Formula, Symmetry, Case, expt., Functional, Remark, Result
Ge3Si3N8, P-6, "neutral silicon-on-nitrogen antisite defect (Si_N) (next to 3 Si), 28-site supercell", -, HSE, "doubtful: the k-mesh, or the interpolation on it, may be too coarse", calculated widest gap near the Fermi level 1.883 eV; net spin moment of the cell 0.000 μB; largest spin moment on one atom 0.000 μB
Hf3SnS8, P-3m1, -, -, HSE06@PBE, -, calculated widest gap near the Fermi level 1.747 eV; calculated gap between filled and empty levels 1.747 eV
In4P3Sb, P-43m, "neutral Sb-on-P antisite, 32-atom cell", -, PBE0, -, calculated widest gap near the Fermi level 1.528 eV; calculated gap between filled and empty levels 1.528 eV
Ga3AlSb4, Pmm2, "tin dopant on an antimony site (Sn_Sb) (next to 2 Al and 2 Ga), sublattice concentration 1/16", -, GGA-PBEsol, -, calculated widest gap near the Fermi level 0.259 eV; calculated gap between filled and empty levels 0.000 eV
rhombohedral KNbO3, R3m, "W substituting for Nb, 25% W", -, HSE, -, calculated widest gap near the Fermi level 2.415 eV; calculated gap between filled and empty levels 0.000 eV
Hf2Zr3O10, I4/mmm, "nitrogen dopant on an oxygen site (N_O) (site 3 of 3), 5% N doping", -, WC, -, calculated widest gap near the Fermi level 2.785 eV; calculated gap between filled and empty levels 0.000 eV
Sc3GaN4, R-3m, -, -, r²SCAN, -, calculated widest gap near the Fermi level 0.897 eV; calculated gap between filled and empty levels 0.897 eV
Ga6Se3Te2S, -, "neutral Te-on-Se antisite (site 1 of 2) in a sheet, 36-atom cell", -, GGA-PBEsol, -, calculated widest gap near the Fermi level 2.021 eV; calculated gap between filled and empty levels 2.021 eV
Zn6S5Se, P1, -, -, PBE0@PBE, -, calculated widest gap near the Fermi level 3.625 eV; calculated gap between filled and empty levels 3.625 eV
BAlNP, R3m, -, -, rSCAN, -, calculated widest gap near the Fermi level 1.069 eV; calculated gap between filled and empty levels 1.069 eV
kyanite (Al2SiO5), P-1, "Pb substituting for Al (site 3 of 4), 1 in 8", "undoped Al2SiO5 (kyanite, P-1): band gap = 9.4 eV (300 K, normal-incidence specular reflectance)", HSEsol, "doubtful: a missing or small moment may come from starting with too little spin, or none", calculated widest gap near the Fermi level 3.909 eV; calculated gap between filled and empty levels 0.000 eV; net spin moment of the cell 0.000 μB; largest spin moment on one atom 0.000 μB
In6P4SbAs, Pm, "neutral indium monovacancy (V_In) (site 1 of 6), 24-site supercell", -, GGA-PBE, -, calculated widest gap near the Fermi level 0.227 eV; calculated gap between filled and empty levels 0.000 eV